{"formula": "monoclinic C12H16CuN4O4", "sg": "P21/c, monoclinic", "case": "(010) slab, terminated by half a plane of H, with H, H, H, O, CO, C, C2H3, C, N, CuC2H2N2, N, C, C2H3, C, CO, O, H, H, H, 2 H and H beneath, from the bulk band edges", "xc": "DFT-HSE06", "electron affinity [eV]": 2.1}
{"formula": "MgHgCd2Se4", "sg": "I-42m", "case": "Cd vacancy", "xc": "r2SCAN+rVV10 with HSE06 band edges", "remark": "further charges may be stable", "unpaired electrons (charge +2)": 0.00, "unpaired electrons (charge -1)": 1, "unpaired electrons (charge -2)": 0.00}
{"formula": "orthorhombic CaSc2S4", "sg": "Pnma, orthorhombic", "case": "native sulfur interstitial (S_{i})", "xc": "r2SCAN with HSE06 band edges", "remark": "further charges may be stable", "zero phonon line (hole capture at charge -2) [eV]": 1.71, "relaxation energy (hole capture at charge -2) [eV]": 1.07, "mean phonon energy (hole capture at charge -2) [meV]": 23, "lower bound on the Huang Rhys factor (hole capture at charge -2)": 46.4, "classical barrier to nonradiative capture (hole capture at charge -2) [eV]": 0.10, "emission peak if radiative (hole capture at charge -2) [eV]": 0.64}
{"formula": "monoclinic BaSn2O3", "sg": "C2/c, monoclinic", "case": "(111) slab, Sn-terminated, with Ba beneath, from the bulk band edges", "xc": "DFT-HSE06", "electron affinity [eV]": 2.4}
{"formula": "germanium (Ge)", "case": "substitutional silicon impurity complexed with a substitutional arsenic impurity (Si_{Ge}–As_{Ge})", "xc": "DFT-HSE06", "net spin moment (charge +1) [μB]": 0}
{"formula": "monoclinic CuCdGaS3", "sg": "Cm, monoclinic", "case": "gallium-site silicon (Si_{Ga}), at the allowed chemical potentials that minimize its formation energy", "xc": "r2SCAN with HSE06 band edges", "formation energy with Fermi level at valence band top (charge +1) [eV]": -0.15, "formation energy with Fermi level at valence band top (charge 0) [eV]": 1.24, "formation energy with Fermi level at valence band top (charge -1) [eV]": 3.36}
{"formula": "orthorhombic zinc silicon nitride", "case": "silicon-site aluminum (Al_{Si})", "xc": "r2SCAN with HSE06 band edges", "remark": "further charges may be stable", "transition level above valence band (0/-1) [eV]": 0.68, "transition level below conduction band (0/-1) [eV]": 4.17}
{"formula": "trigonal C2H5CuINS", "sg": "P31c, trigonal", "case": "(11-20) slab, H-terminated, with 2 H beneath, from the bulk band edges", "xc": "DFT-HSE06", "electron affinity [eV]": 2.1}